Computed values

At the harmonic transition-state theory on optB88-vdW//rev-vdW-DF2 level, the conversion of adsorbed Rh(CH₂CHCH₂)₃ and adsorbed hydrogen into adsorbed Rh(CH₂CHCH₂)₂ and adsorbed CH₃CHCH₂ on Rh(100) (remark: the same calculation in rev-vdW-DF2 missed its lab check on barriers; the saddle is only one stage's, and another may be higher; the barrier may be far too high, as the path may not begin at the reactant's lowest pose; the path may not begin at the reactant's pose; DFT didn't follow the whole path; the saddle is mainly another motion than the bond's breaking) shows a lg(k_rev/s⁻¹) at 300 °C, site-normalised, unit coverages of -0.4.